| compound | space group | case | functional | 100 × F_cubic/F_harmonic at classical thermal displacements | percentage contribution of four-phonon processes to the scattering of heat-carrying phonons | coherences' conductivity κC as a percentage of total lattice thermal conductivity |
|---|---|---|---|---|---|---|
| SrMg2Ga2N4 | Cm, No. 8 | absolute temperature 300 K | DFT (r2SCAN) | 16 | 7 | 2 |
| palladium(IV) oxide | P63mc, No. 186 | absolute temperature 600 K | r²SCAN+rVV10 | 17 | 11 | 0.00 |
| CsYSe4 | P4/nbm | at 600 K | r²SCAN+rVV10 | 29 | 12 | 17 |
| Zn2Sn2AsP3 | C2, No. 5 | absolute temperature 600 K | DFT (r2SCAN) | 24 | 18 | 1 |
| Zn2AlCr3Se8 | R-3m, No. 166 | absolute temperature 600 K | DFT (r2SCAN) | 24 | 10 | 5 |
| YMgScS4 | Imma, No. 74 | absolute temperature 300 K | DFT (r2SCAN) | 19 | 6 | 3 |
| calcium difluoride | P42/mnm, No. 136 | absolute temperature 300 K | DFT (r2SCAN) | 22 | 19 | 5 |
| Lu6WO12 | R-3, No. 148 | absolute temperature 300 K | DFT (r2SCAN) | 15 | 14 | 12 |
| ordered Ba0.5Sr0.5S | R-3m, No. 166 | absolute temperature 600 K | r²SCAN+rVV10 | 26 | 13 | 4 |
| FeSi-type RuSi | P213 | at 300 K | DFT (r2SCAN) | 13 | 4 | 1 |
| Cu2HgSiTe2S2 | C2, No. 5 | absolute temperature 300 K | DFT (r2SCAN) | 23 | 27 | 6 |
| CaPd(BO3)2 | R-3 | at 600 K | DFT (r2SCAN) | 19 | 10 | 6 |